Calculated properties

amorphous InGaZnO4 with a surface OH density of 6.9 nm⁻², band of the bend of OH bonded to Ga and In (mixed with the bend of OH bonded to two Zn; the 3rd highest in wavenumber of 3 such; one mode per cell) at the reacting site before the step O-H* + O-AlMe2* → (O)2AlMe* + CH4 (earlier: AlMe3 monomer binds at O-H and loses Me as CH4), slab model with a cell area of 1.2 nm² | r2SCAN+rVV10 (remark: not checked against measurements; one small patch, and a learned potential made the glass; noisy force constants) | out-of-plane IR intensity per cell: 1.0 km/mol
Si2 Ti1 (No. 70), randomly placed In atoms on Si sites, Si-site fraction 4%, overall site fraction 2.9/100 | DFT (PBEsol) | typical nearest-neighbor distance d(In–In): 4.89 Å | typical interatomic distance from indium to the closest titanium atom: 2.66 Å | typical interatomic distance from indium to the closest silicon atom: 2.66 Å | typical nearest-neighbor distance d(Ti–Ti): 3.13 Å | typical interatomic distance from titanium to the closest silicon atom: 2.54 Å | typical nearest-neighbor distance d(Si–Si): 2.52 Å
polar orthorhombic Hf0.5Zr0.5O2 (S.G. 29, Pca21), 3.12% O site vacancies, uncompensated, -2% biaxially strained (001) film, disorder represented by a single Hf16Zr16O62 SQS, concerted polarization flip via Pbcm as the oxygens pass between cations from one side of their plane to the other | r2SCAN+rVV10 | average displacement of the anions with respect to the cations: 0.689 Å | path-averaged effective charge of an anion: -1.97 e
amorphous In-Ga-Zn oxide (In:Ga:Zn = 2:1:2), In atom (bonded to 5 O; 2.76 Å from the defect) at interstitial H (charge +1; as a hydroxyl; nearest metals Zn at 2.5 Å, In at 2.7 Å, Zn at 2.7 Å, In at 2.8 Å and In at 3.5 Å) | LAK on r2SCAN geometries (remark: such values missed their lab check, which had only other elements; a learned potential made the glass; includes a lasting rearrangement of the glass) | ¹¹⁵In NQCC (C_Q): -70 MHz
F-doped amorphous Ga-Zn-O (one F_O, Ga:Zn = 5:1), O site, d(Ga–O) = 1.81, 1.87, 1.96 Å in the defect-free cell | HSE06 hybrid DFT (remark: a learned potential made the glass; not checked against measurements; one site in one model; one of its charges may have a lower form; includes a lasting rearrangement of the glass) | (+1/-1) transition level below the conduction band: -0.11 eV
gaseous GeHFCl, name: chlorofluorogermyl radical | binary-encounter-Bethe (BEB) theory on G0W0 levels//ωB97X-D3(BJ) (remark: not checked against measurements) | total electron-impact ionization cross section Q_ion(70 eV): 7.94 Å² | total electron-impact ionization cross section Q_ion(100 eV): 7.76 Å² | total electron-impact ionization cross section Q_ion(200 eV): 6.22 Å² | total electron-impact ionization cross section Q_ion(500 eV): 3.68 Å² | total electron-impact ionization cross section Q_ion(1000 eV): 2.24 Å²
atomistic model 2 of the all-amorphous SiO2-on-InGaZnO4 stack, Ga atom (bonded to 3 O at 1.82 to 1.89 Å and 1 N at 1.91 Å; bonded to the added N; 4.1 Å into the amorphous InGaZnO4 from the interface) at an O vacancy with added N (charge -1; 2.2 Å into the amorphous InGaZnO4 from the interface) in a stack | HSE06 ΔSCF (remark: atoms' shifts narrowly missed their lab check; one small model of the interface; includes a wider rearrangement of the stack) | EB − ⟨EB⟩ for Ga 2p (average taken inside the amorphous InGaZnO4 without the defect): -0.55 eV
a regular Si-O bond near the interface of SiO2 on Si0.5Ge0.5(001) strained to Si, 0.6 Å into the Si0.5Ge0.5 from interface 1, total charge 0, reaction: Si-O + HF → Si-F + H-O | HSE06 + transition-state theory with a kT/h prefactor (remark: one path at one site in one model; not checked against measurements) | log10 kf (kf in s⁻¹, ZPE-corrected) at 125 °C: 0.8 | log10 kf (kf in s⁻¹, ZPE-corrected) at 400 °C: 6.0 | common logarithm of the zero-point-corrected back-reaction rate in s⁻¹ at 125 °C: 7.7 | common logarithm of the zero-point-corrected back-reaction rate in s⁻¹ at 400 °C: 10.1
As2Se3 with an amorphous structure, one triplet O2 molecule, at the bottleneck in one periodic cell, closest contact 2.91 Å between O of the gas and As of the glass, opening centred 1.57 Å from the nearest atom of the undisturbed structure | r2SCAN+rVV10 (remark: a learned potential made the glass; the search can miss sites where the gas takes an electron or reacts; one of the path's saddles is unconfirmed, so the barrier may be too low) | jump length across the barrier: 3.3 Å | greatest start-to-end displacement of an atom of the glass matrix in the activated hop: 1.7 Å | energy barrier for that single jump from its higher-energy side at coarser settings: 0.19 eV | hopping barrier for that one jump from its deeper minimum, using coarser settings: 0.36 eV
Ga at the coincidence interface of Mo(110) with O-terminated α-quartz SiO2(0001), most stable interstitial site, one solute atom per 1.19 nm², matched at 17:6 surface cells, rotated by 4.7°, SiO2 strained by -0.9% and -4.3% | r2SCAN meta-GGA (remark: not checked against measurements; an idealized interface, with no sites tried inside the SiO2; the partner has distorted) | impurity segregation energy with respect to the substitutional position in bulk Mo (negative = attractive): -0.71 eV
the reaction SiH2I2* → SiH2I* + I* on Si-terminated TaSi2(10-12) precovered with 7.9 CH3 per nm², 1.53 nm² cell | harmonic transition-state theory on RPBE//rev-vdW-DF2 (remark: the surface itself rearranges; an adsorbed state may be short-lived; the layer rearranges into a higher form than its reference, and a lower one may exist; the layer has a lower arrangement that the search missed; a lower path, on which other bonds change too, may exist; the barrier may be too low, as DFT didn't follow the whole path) | common logarithm of the rate constant of the back reaction in s⁻¹ per site, at 300 °C and unit coverages: -3.4
layer of (001)-oriented m-HfO2 with an amorphous SiO2 underlayer, Hf atom (bonded to 6 O at 2.02 to 2.64 Å and 1 Si at 2.69 Å; 1.9 Å from the defect's centre; 1.1 Å into the monoclinic HfO2 from the interface) at an O vacancy (charge -1; spin moment 1 μB; 0.6 Å into the amorphous SiO2 from the interface) in a stack | HSE06 ΔSCF (remark: atoms' shifts narrowly missed their lab check; one small model of the interface; the mean of any spin-split line; the frozen core made Hf's shifts 21% too large in test molecules) | ΔBE (Hf 4f, same atom, with defect minus without): -2.07 eV
bare (0001) face of beta-Si3N4, C atom (bonded to H and 2 O, and to N of the surface) of intact adsorbed HCOOH, 0.67 nm⁻² coverage | r2SCAN ΔSCF on r2SCAN+rVV10 geometries (remark: its lab check passed, but had no case like this; the surface is metastable, as it has a lower form; at best metastable, as a reacted form is lower) | C 1s binding energy (referenced to the vacuum level of the adsorbate-free surface, calibrated to one measured line): 294.60 eV
GaSb (F-43m), recoiling Ga atom, bonded to 4 Sb, 144-atom cell at 0 K, kicked about 3° off [110], 38° from pointing at a bonded neighbour, on a line that passes 0.2 Å from the Ga atom 4.3 Å ahead, one trajectory after a recoil of 8.29 eV | r2SCAN molecular dynamics | PKA displacement magnitude Δr(t = 5.19 fs): 0.25 Å | PKA displacement magnitude Δr(t = 7.57 fs): 0.36 Å | PKA displacement magnitude Δr(t = 12.48 fs): 0.58 Å | PKA displacement magnitude Δr(t = 17.72 fs): 0.80 Å | PKA displacement magnitude Δr(t = 26.6 fs): 1.12 Å | PKA displacement magnitude Δr(t = 39.79 fs): 1.52 Å
amorphous In-Zn mixed oxide with a molar In-to-Zn ratio of 2:1, In atom (bonded to 5 O; 3.92 Å from the defect) at interstitial H (charge -1; as H on metal; nearest metals In at 1.9 Å, In at 2.0 Å, In at 2.2 Å, In at 3.0 Å and Zn at 3.3 Å) | LAK on r2SCAN geometries (remark: such values missed their lab check, which had only other elements; a learned potential made the glass; usually not the lowest form at this charge; includes a lasting rearrangement of the glass) | ¹¹⁵In NQCC (C_Q): 183 MHz
Hf1 O4 Zr1 (No. 2), Li substitutional on Hf (LiHf), alloy with ordered site occupancies | r2SCAN meta-GGA (remark: this charge state isn't settled) | nearest-neighbor Li-O distance (charge state +1): 1.92 Å | off-centre displacement of the Li atom at charge +1: 0.79 Å | nearest-neighbor Li-O distance (charge state -3): 1.94 Å | off-centre displacement of the Li atom at charge -3: 0.23 Å